HSE06+D3(BJ)//r2SCAN+rVV10 predicts that the m-HfO₂(-111)-supported Re_6 cluster (bare support) (lowest form found, unreacted with the surface) (remark: the same calculation in r2SCAN+rVV10 missed its lab check) has a binding energy per atom against free atoms (positive if bound) of 4.66 eV.
rev-vdW-DF2 predicts that the band of the Si-O stretch of O bonded to Mg and Si (one mode per cell) at the reacting site after the step O-SiMe3* + MgCp2 → O-Mg(C5H5)* + Si(C5H5)Me3 (earlier: SiMe3(NMe2) binds at O-H and loses NMe2 as HNMe2) on α-cristobalite SiO2(101) with 4.9 single silanols per nm² (1.6 nm² cell) (remark: the product may have lower forms) has a mean length of the stretching bonds of 1.601 Å.